Calculated properties

We ran r²SCAN with HSE06 band edges on germanium substituting for arsenic (Ge_As) in tetragonal MgAs2 in I4_122 (in the growth that favours it most) and found that its energy of defect formation with the Fermi level at the gap centre is 1.35 eV.
We ran r2SCAN meta-GGA on a neutral oxygen vacancy (V_O) in orthorhombic Ba4BiSbO8 in Cmmm (site 8o at 0.26 0 0.27, O-rich) (remark: Another defect let the crystal relax to a form that is 3 meV per atom lower, so the crystal is unstable at 0 K) and found that its unrelaxed defect formation energy is 4.35 eV and its net moment change is 0.0 μB.